First-principles data

## monoclinic gallium oxide, (In_Ga–O_i) defect complex, charge -1, spin 1/2, on the Ga site with 6 O at a mean 2.00 Å, about C1 symmetry, nucleus: Ga with 6 O at 1.85 to 2.10 Å, 3.36 Å from the atom with the most spin
r2SCAN on HSE06 geometries results
remark: this charge is never the stable one
nuclear quadrupole coupling constant (NQCC) of gallium-69: -24.7 MHz
N↑ − N↓ in the atom's Voronoi cell: -0.002 electrons